[r²SCAN] LaPd2Cu3 (Cmmm, No. 65): B0 = 127 GPa
[r2SCAN+rVV10] Tl4UTe5 (I4/m, No. 87): magnetization M = 0.17 μB per atom